First-principles data

Q: What does r2SCAN meta-GGA give for triclinic Ag$_4$CaO$_3$ in P$\bar{1}$?
A: The ΔE$_f$ is -0.90 eV atom⁻¹.